Calculated properties

We ran DFT-r2SCAN on C_O-Zr_Al in α-Al2O3 (charge +1, C1 symmetry, local vibrational mode: the only one) (remark: its lab check passed, but had no case like this; may lie within the host's longitudinal optical band) and found that its ¹²C→¹³C isotope shift of the harmonic frequency for the defect's C atom is -15.3 cm-1.
We ran DFT-r2SCAN on Li_Zn-Si_Zn in zincite (ZnO) (charge +1, Cs symmetry, local vibrational mode: the 4th highest of 8 found about its light atoms, mostly of atoms other than the defect's Si and Li) (remark: its lab check passed, but had no case like this; further local modes may be missing) and found that its ²⁸Si→³⁰Si isotope shift of the harmonic frequency for the defect's Si atom is -0.7 cm-1.
We ran DFT-r2SCAN on Si on Zr's site next to Ta on Zr's site in monoclinic ZrO2 [P21/c] (charge +1, C1 symmetry, local vibrational mode: the 2nd highest of 2, mainly a stretch of O-Si) (remark: its lab check passed, but had no case like this) and found that its ²⁸Si→³⁰Si isotope shift of the harmonic frequency for the defect's Si atom is -7.4 cm-1 and its Δω_harm (¹⁶O → ¹⁸O at an O site 1.65 Å from the defect Si) is -28.7 cm-1.
We ran DFT-r2SCAN on S_C-Si_C in 4H-SiC (4H polytype, charge 0, C1 symmetry, local vibrational mode: the 2nd highest of 3, in a phonon gap) (remark: its lab check passed, but had no case like this) and found that its ²⁸Si→³⁰Si isotope shift of the harmonic frequency for the defect's Si atom is -10.0 cm-1.
We ran DFT-r2SCAN on Al_Si-Sn_Si in α-quartz SiO2 [P3221] (charge 0, C1 symmetry, local vibrational mode: the only one, mostly of atoms other than the defect's Al, in a phonon gap) (remark: its lab check passed, but had no case like this) and found that its Δω_harm (¹⁶O → ¹⁸O at an O site 1.74 Å from the defect Al) is -37.9 cm-1.
When S on C's site next to S on C's site in C [Fd-3m] (charge 0, C2h but nearly D3d symmetry, local vibrational mode: the only one) is calculated with DFT-r2SCAN, the isotope shift of the harmonic wavenumber (³⁴S in place of ³²S at both of the defect's S) is -10.4 cm-1.
We ran DFT-r2SCAN on B_N-H_i in hexagonal BN (at the measured lattice, charge 0, Cs symmetry, local vibrational mode: the only one, mainly a stretch of B-H) and found that its Δω_harm (H→D at the defect) is -610.1 cm-1, its harmonic H/D frequency ratio with the defect's H replaced by D is 1.350 and its harmonic vibrational frequency shift on substituting ¹⁰B for the defect's ¹¹B is 9.0 cm-1.
When B on Ga's site next to Li on Ga's site in wurtzite GaN [P63mc] (charge -1, C1 symmetry, local vibrational mode: the 4th highest of 9, in a phonon gap) is calculated with DFT-r2SCAN (remark: its lab check passed, but had no case like this), the harmonic vibrational frequency shift on substituting ¹⁰B for the defect's ¹¹B is 2.7 cm-1.
We ran DFT-r2SCAN on O_Se-V_Se in 2H-WSe2 [P63/mmc] (2H polytype, at the measured lattice, charge -1, Cs but nearly C3v symmetry, local vibrational mode: the highest of 3) and found that its Δω_harm (¹⁶O → ¹⁸O at the defect O) is -29.9 cm-1.
We ran DFT-r2SCAN on a vacancy of O next to interstitial H in HfSiO4 [I41/amd] (charge -2, C1 symmetry, local vibrational mode: the only one) and found that its Δω_harm (H→D at the defect) is -496.3 cm-1 and its harmonic H/D frequency ratio with the defect's H replaced by D is 1.404.
When Si_Ge in α-quartz GeO2 (charge 0, C2 symmetry, local vibrational mode: the 6th highest of 10, in a phonon gap) is calculated with DFT-r2SCAN (remark: its lab check passed, but had no case like this), the ²⁸Si→³⁰Si isotope shift of the harmonic frequency for the defect's Si atom is -7.7 cm-1.
We ran DFT-r2SCAN on N on O's site next to Zn on Sn's site in rutile SnO2 [P42/mnm] (charge +2, C1 symmetry, local vibrational mode: the 2nd highest of 2 found about its light atoms, an asymmetric O-N-O stretch) (remark: its lab check passed, but had no case like this) and found that its Δω_harm (¹⁴N → ¹⁵N at the defect N) is -12.7 cm-1.
When B_Ge-O_i in zinc-blende SiGe (an ordered alloy, charge -1, Cs symmetry, local vibrational mode: the highest of 11, shared by the defect's B and O) is calculated with DFT-r2SCAN, the Δω_harm (¹⁶O → ¹⁸O at the defect O) is -47.2 cm-1, the harmonic vibrational frequency shift on substituting ¹⁰B for the defect's ¹¹B is 12.6 cm-1 and the change in harmonic wavenumber when one silicon-28 atom 1.59 Å from the defect's oxygen is replaced by silicon-30 is -3.3 cm-1.
We ran DFT-r2SCAN on O_P-O_P in ZB InP (charge 0, C2v symmetry, local vibrational mode: the 3rd highest of 5, shared by the defect's O and O) (remark: less sure, as it changed much with one k-point) and found that its change in harmonic vibrational wavenumber when oxygen-18 replaces both oxygen-16 atoms of the defect is -16.8 cm-1.
We ran DFT-r2SCAN on S_Ge-S_Ge in diamond-cubic Ge (at the measured lattice, charge +2, D3d symmetry, local vibrational mode: the highest of 2, shared by the defect's S and S, 2-fold degenerate) and found that its isotope shift of the harmonic wavenumber (³⁴S in place of ³²S at both of the defect's S) is -5.0 cm-1.
When C_As-Li_i in zinc-blende GaAs (charge 0, C3v symmetry, local vibrational mode: the highest of 4, mainly a stretch of Ga-C) is calculated with DFT-r2SCAN, the isotope shift Δω of the harmonic mode frequency for the ⁶Li defect relative to the ⁷Li defect is 1.4 cm-1 and the ¹²C→¹³C isotope shift of the harmonic frequency for the defect's C atom is -19.8 cm-1.
When B_Be-F_O in alpha-BeO (charge 0, C1 symmetry, local vibrational mode: the only one) is calculated with DFT-r2SCAN (remark: its lab check passed, but had no case like this; may lie within the host's longitudinal optical band), the harmonic vibrational frequency shift on substituting ¹⁰B for the defect's ¹¹B is 27.4 cm-1.
When O on As's site in zinc-blende AlAs [F-43m] (charge -1, Cs symmetry, local vibrational mode: the 4th highest of 8, in a phonon gap) is calculated with DFT-r2SCAN (remark: its lab check passed, but had no case like this), the Δω_harm (¹⁶O → ¹⁸O at the defect O) is -2.7 cm-1.
We ran DFT-r2SCAN on V_Zr-H_i in zircon (ZrSiO4) (charge -1, C1 symmetry, local vibrational mode: the highest of 3, mainly a stretch of O-H) and found that its Δω_harm (H→D at the defect) is -955.5 cm-1, its harmonic H/D frequency ratio with the defect's H replaced by D is 1.372 and its Δω_harm (¹⁶O → ¹⁸O at an O site 0.98 Å from the defect H) is -11.8 cm-1.
We ran DFT-r2SCAN on Zr_Al-N_i in 2H-AlN (charge -2, Cs symmetry, local vibrational mode: the highest of 3) and found that its Δω_harm (¹⁴N → ¹⁵N at the defect N) is -3.5 cm-1 and its Δω_harm (¹⁴N → ¹⁵N, one N at 2.28 Å from the defect N) is -27.1 cm-1.
When N on O's site next to Si on Ga's site in beta-Ga2O3 [C2/m] (charge 0, at a 4-fold site of O and a 4-fold site of Ga, Cs symmetry, local vibrational mode: the 3rd highest of 4) is calculated with DFT-r2SCAN (remark: its lab check passed, but had no case like this; may lie within the host's longitudinal optical band), the ²⁸Si→³⁰Si isotope shift of the harmonic frequency for the defect's Si atom is -5.2 cm-1 and the Δω_harm (¹⁴N → ¹⁵N at the defect N) is -1.7 cm-1.
When Sr_La-H_i in hexagonal La2O3 (charge 0, C1 symmetry, local vibrational mode: the highest of 3, mainly a stretch of O-H) is calculated with DFT-r2SCAN (remark: rough, as the stretch pulls hard on its neighbours), the Δω_harm (H→D at the defect) is -953.4 cm-1, the harmonic H/D frequency ratio with the defect's H replaced by D is 1.372 and the Δω_harm (¹⁶O → ¹⁸O at an O site 0.97 Å from the defect H) is -12.1 cm-1.
We ran DFT-r2SCAN on O_F-V_F in CaF2 [Fm-3m] (charge -1, C2v symmetry, local vibrational mode: the 3rd highest of 3) (remark: may lie within the host's longitudinal optical band) and found that its Δω_harm (¹⁶O → ¹⁸O at the defect O) is -11.9 cm-1.
When Cl_S-H_i in sphalerite (ZnS) (charge 0, C2v symmetry, local vibrational mode: the highest of 4, an asymmetric Zn-H-Zn stretch) is calculated with DFT-r2SCAN (remark: rough, as the stretch pulls hard on its neighbours), the Δω_harm (H→D at the defect) is -475.2 cm-1 and the harmonic H/D frequency ratio with the defect's H replaced by D is 1.408.
When Si_Y-O_i in cubic Y2O3 (charge -1, C1 symmetry, local vibrational mode: the 4th highest of 5 found about its light atoms) is calculated with DFT-r2SCAN (remark: its lab check passed, but had no case like this), the ²⁸Si→³⁰Si isotope shift of the harmonic frequency for the defect's Si atom is -3.4 cm-1.
When Ti_Mg-H_i in periclase (MgO) (charge +1, C3v symmetry, local vibrational mode: the 2nd highest of 2, 2-fold degenerate) is calculated with DFT-r2SCAN, the Δω_harm (H→D at the defect) is -410.0 cm-1 and the harmonic H/D frequency ratio with the defect's H replaced by D is 1.382.